Calculated properties

- P42/mnm Ti2N(111) on R-3c GaF3(10-14): r2SCAN+rVV10 shortest nearest-neighbour distance across the interface 2.01 Å, interfacial dipole energy -2.06 eV
- P-3m1 PdTe2(0001) on P-3m1 La2O3(0001): r2SCAN+rVV10 shortest nearest-neighbour distance across the interface 3.55 Å, interfacial dipole energy 0.138 eV